S-phase MgCuAl2, point defect Au_Cu, 12.5% Au; PBEsol; mean density of states in a window of roughly ±0.4 eV centred on EF: 0.270 states/eV per atom